Formula  Symmetry  System  Functional  Mean distance from In to its 4 nearest neighbours [Å]  Mean distance from Ga to its 4 nearest neighbours [Å]
InGaPAs  Pm  2 + 2 superlattice  PBE  2.600  2.470